Formula	Space group	Theory	Remark	Magnetic moment [μB/atom]
orthorhombic B$_{8}$Mn$_{9}$Si$_{2}$	Immm	r²SCAN	the magnetic order is undecided	0.48
orthorhombic In$_{6}$N$_{4}$Ni$_{13}$Pd$_{4}$Pt	Pmm2	r²SCAN	-	0.00
tetragonal FeLu$_{6}$O$_{24}$V$_{5}$	I$\bar{4}$m2	r2SCAN+U	the magnetic order is undecided	0.08
rhombohedral Hf$_{3}$N	R$\bar{3}$m	r²SCAN	-	0.00
tetragonal B$_{4}$BaLa$_{5}$N$_{5}$Ni$_{4}$O	P4/mmm	r2SCAN+rVV10	-	0.00
monoclinic GdIn$_{7}$SSe$_{19}$	P2$_{1}$	r²SCAN	the magnetic order is undecided	0.25
rhombohedral Au$_{2}$Ca$_{3}$Ni$_{3}$	R$\bar{3}$m	r²SCAN	-	0.00
orthorhombic manganese disilicide	Cmce	r²SCAN	-	0.01
monoclinic KNiO$_{2}$	C2/m	r2SCAN+U	the magnetic order is undecided	0.25
orthorhombic Ni$_{2}$Ta$_{3}$V	Fmm2	r²SCAN	-	0.00
monoclinic In$_{15}$PbS$_{16}$Se$_{8}$	Pm	HSEsol	-	0.00
hexagonal Be$_{5}$SiZr$_{3}$	P$\bar{6}$m2	r²SCAN	-	0.00
tetragonal AlCaH$_{4}$In$_{2}$	I$\bar{4}$2m	r2SCAN+rVV10	-	0.00
orthorhombic CoCsTe$_{3}$Zn	C222$_{1}$	r2SCAN+rVV10	-	0.00
monoclinic Cl$_{6}$K$_{2}$PbSn	P2$_{1}$/c	r2SCAN+rVV10	-	0.00
triclinic Ga$_{14}$O$_{33}$Sr$_{12}$	P1	HSE	-	0.00
hexagonal C$_{2}$SnTa$_{3}$	P6$_{3}$/mmc	r²SCAN	-	0.00
cubic O$_{19}$Sb$_{6}$Sr$_{4}$	Pn$\bar{3}$	r²SCAN	-	0.00
trigonal Al$_{3}$Mn$_{4}$Ni$_{5}$	P3m1	r²SCAN	-	0.84
rhombohedral Se$_{9}$Ta$_{7}$Te$_{4}$	R3	r2SCAN+rVV10	-	0.00
monoclinic BLiN$_{2}$Pr$_{2}$Te$_{2}$	C2	r2SCAN+rVV10	4f moments left out; the magnetic order is undecided	0.03
orthorhombic CLu$_{2}$SiY	Cmcm	r²SCAN	-	0.24
CaYAlGeO6	Pc	HSE	-	0.00
KSbO3	Pm-3m	r²SCAN	-	0.00
TlScInO2	R-3m	r²SCAN	-	0.00
cubic Co$_{7}$IrPt$_{24}$	Pm$\bar{3}$m	r²SCAN	-	0.68
Mo6PtZn3N2	R32	r²SCAN	-	0.00
Hf3ZrAsN4Te	P3m1	r²SCAN	-	0.00
monoclinic Hf$_{3}$IrSi$_{3}$	C2/m	r²SCAN	-	0.00
cubic F$_{3}$InV	Pm$\bar{3}$m	r2SCAN+rVV10	-	0.00
cubic Li$_{2}$Pt$_{3}$	P4$_{3}$32	r²SCAN	-	0.00
hexagonal Ca$_{3}$Sc$_{2}$Sn$_{3}$	P6$_{3}$/mcm	r²SCAN	-	0.03